Computed values

formula & space group & case & method & remark & result \\
\hline
InGaPSb & R3m & under uniaxial strain of +3.6% in the [0001] direction & r2SCAN & - & lowest optical phonon at the zone centre (negative if imaginary) 36.30 cm⁻¹ \\
Sr7CaAs4 & R3m & - & r2SCAN & without LO-TO splitting & top optical phonon 183 cm⁻¹ \\
TaIrAuNi & I-4m2 & - & MACE-MPA-0 (machine-learned potential) & without LO-TO splitting & top optical phonon 181 cm⁻¹ \\
Rb5InC2O6F2 & Pm & - & SevenNet-l3i5 (machine-learned potential) & - & lowest optical phonon at the zone centre (negative if imaginary) -62.33 cm⁻¹ \\